Calculated properties

Task: estimate the r2SCAN result for hexagonal V3Re3Si2B [P-62m].
Answer: ρ 11.46 g/cm^3, E_coh per atom 6.35 eV per atom and DOS at E_F 0.48 per eV per atom